Simulation summary

crystal, space group, system, method, remark, result
BCrO4Pb, Pnma, -, r²SCAN+rVV10, -, net magnetic moment μ 0.0 μ_B/atom
Zr7GeO8Se8, R3, -, r²SCANh, -, E_f -2.4 eV/atom
Ag24F48Mg7Sc, P-1, -, r2SCAN, -, mean atomic volume 13 Å³ per atom
(100) O6RuScSr2 surface, C2/m, -, "band alignment (HSE06, as a correction to r²SCAN+rVV10)", from the mean of two faces 1.8 eV apart; about 0.6 eV less on a face of like energy, lower of the HSE06 electron and hole injection barriers from InP -0.18 eV
TiNbTc2, Fm-3m, (211) surface, r2SCAN, -, specific surface energy 3.0 J m-2
ScZr2N, P63/mmc, -, r2SCAN, -, mean atomic volume 18 Å³ per atom
CrPd23Sb12Te12, R3, -, r2SCAN, -, mean atomic volume 21 Å³ per atom
Hf5Ru3, P4/mmm, -, r2SCAN, -, mean atomic volume 18 Å³ per atom
Ga7Li2, C2/m, -, r²SCAN+rVV10, -, mean atomic volume 19 Å³ per atom
(102) GaLiOSc2 surface, P4/mmm, -, r2SCAN, -, vacuum work function 3.2 eV
TiV3, P4/nmm, (001) surface, RPBE, "on (001), next to Ti and V", RPBE energy of CO2 fragments coadsorbed on neighboring sites -5.14 eV
CaCu, P21/m, -, r2SCAN, -, net magnetic moment μ 0.0 μ_B/atom
CdOsSc2, Fm-3m, -, r2SCAN, -, net magnetic moment μ 0.0 μ_B/atom
Ag6O8SSi, I4_1/amd, Lu in an interstitial position (Lu_i), "the study of a defect (r²SCAN, against HSE06's band edges)", -, "E_form (mid-gap Fermi level, growth conditions favoring the defect) 4.41 eV; interstitial formation energy at mid-gap (elemental reference) -4.97 eV"
(010) Pd2SbSr2 surface, C2/c, -, r²SCAN+rVV10, -, vacuum work function 3.1 eV
Ag4HgS7Si2, Cc, -, r2SCAN, -, bulk modulus 53 GPa
Os2TaTi, Fm-3m, -, r²SCAN+rVV10, -, rigidity modulus 124 GPa; elastic modulus (E) 327 GPa
NaTe2Y, R-3m, -, r²SCAN+rVV10, -, mean atomic volume 31 Å³ per atom
HfSi2O6, C2/c, -, r2SCAN, -, mass density 4.82 g cm⁻³; decomposition energy (negative if stable) 53 meV atom⁻¹; crystal binding energy relative to isolated atoms 6.89 eV/atom
Cd3Se2S, Cc, "ion: Cu, by: interstitial, directions: 1", a learned potential (on structures that it relaxed and DFT didn't), -, lowest barrier to long-range interstitial Cu migration from a machine-learned interatomic potential 0.53 eV
B2Fe, Pnma, -, "r²SCAN, harmonic", -, "lowest zone-center optical phonon frequency from r2SCAN (imaginary modes shown as negative) 247 1/cm; highest q = 0 phonon frequency from the analytic part of the r2SCAN dynamical matrix 947 1/cm; DFT (r2SCAN) frequency of the lowest-lying period-doubling lattice mode (imaginary taken as negative) 188 1/cm; r2SCAN imaginary soft-mode frequency (most negative value, 0 if none) 0 1/cm; ω_max (r2SCAN) 947 1/cm; mean vibrational frequency from the r²SCAN functional 503 1/cm"
(001) NbO6SbTi surface, P-1, -, r2SCAN, -, ionisation energy 6.2 eV
AlInO3, P6_3/mmc, "gap: HSE06, wavelength: 589, thickness: 500", r²SCAN with independent particles and HSE06's gap, -, polarization anisotropy of the absorption onset 0.69 eV; abs. coeff. (589 nm) 0.00 per μm; theoretical maximum solar cell efficiency for a film 500 nm thick 0.0 %; independent-particle electronic dielectric constant 3.41; Abbe value 44.0
SiW, P4/nmm, -, r2SCAN, -, E_f -0.2 eV/atom